According to r2SCAN on HSE06 geometries, a vacancy of Al in θ-Al2O3 (space group C2/m) (charge 0, spin 3/2, on the Al site with 4 O at a mean 1.77 Å, about C2 symmetry, nucleus: Al with 4 O at 1.75 to 1.79 Å, 3.4 Å from the atom with the most spin, mean of 2 alike) (remark: the ground state is unsure; the isotropic part lacks core polarization) has an a_iso(²⁷Al) of -5.31 MHz and a ²⁷Al dipolar hyperfine coupling b (A∥ = a_iso + 2b) of -0.22 MHz.
According to r2SCAN on HSE06 geometries, a C-on-Al substitution in 2H-aluminum nitride (charge -2, spin 1/2, about Cs symmetry, nucleus: Al with 4 N at 1.88 to 1.95 Å, 3.15 Å from the atom with the most spin, mean of 2 alike) (remark: this charge is never the stable one; the isotropic part lacks core polarization) has an a_iso(²⁷Al) of 45.9 MHz and a ²⁷Al dipolar hyperfine coupling b (A∥ = a_iso + 2b) of 2.68 MHz.